LaTiNbO6 in C2, N substituting for O (site 2 of 6), 1 in 24 by SevenNet-0 (machine-learned potential) => substitution energy E$_{sub}$ 4.51 eV
MnCsTe$_{2}$ in P-1, Pb$_\text{Mn}$ center, substituted fraction x = 1/8 by MS1 (remark: doubtful: it includes the strain energy of another functional's geometry) => substitution energy E$_{sub}$ 0.96 eV
Al$_{5}$Mn in P2$_{1}$/m, Pb$_\text{Al}$ center (site 4 of 4), substituted fraction x = 1/30 by r2SCAN => near-Fermi-level density of states (DOS, window half-width ≈ 0.4 eV) 0.452 states/eV per atom
PtFeTi$_{2}$Sb$_{2}$ in Fdd2, Si$_\text{Sb}$ center, substituted fraction x = 1/8 by vdW-DF-C09 (remark: doubtful: it includes the strain energy of another functional's geometry) => substitution energy E$_{sub}$ 0.00 eV
Cd4Hg2Se5Te in P3m1, Ga substituting for Hg (site 2 of 2), 1 in 6 by BLYP+D3 (remark: doubtful) => net spin magnetisation per cell 0.000 μB, max. atomic spin moment m$_{s}$ 0.000 μB
MnP-type FeAs(001) surface in Pnma, 5.9 Å thick film by r2SCAN (remark: not the ground state; doubtful: it includes the strain energy of another functional's geometry) => specific surface energy 0.94 J m⁻²
InPd$_{6}$Cr in Pmmm by PBEsol+DMFT => maximum dynamically screened moment of a d shell in the paramagnetic state 4.099 μB, largest instantaneous d-electron local moment 4.228 μB
Rh$_{6}$HfGe$_{3}$P in P-6m2, v$_\text{Rh}^{0}$ center (11-fold site), calculated in a cell of 33 atoms by r2SCAN+D3(BJ)+SOC => near-Fermi-level density of states (DOS, window half-width ≈ 0.4 eV) 0.423 states/eV per atom
W6CoRh5 in P1 by r2SCAN => average distance d$_{avg}$ from Rh to the 12 nearest atoms 2.733 Å
AgAu$_{5}$(10-10) surface in P-62m, 4.3 Å thick film by HSE06 (remark: doubtful: it includes the strain energy of another functional's geometry) => specific surface energy 1.05 J m⁻²
MgRhSi2 in Cmcm, neutral N interstitial, 32-atom cell by PBEsol => near-Fermi-level density of states (DOS, window half-width ≈ 0.4 eV) 0.277 states/eV per atom
Ag$_{3}$RbCs$_{2}$As$_{2}$ in R-3m by r2SCAN+D3(BJ) (remark: doubtful: it includes the strain energy of another functional's geometry) => energy relative to the composition-weighted average of Cs$_{3}$Ag$_{3}$As$_{2}$ and Rb$_{3}$Ag$_{3}$As$_{2}$ in their R-3m forms 25.03 meV atom⁻¹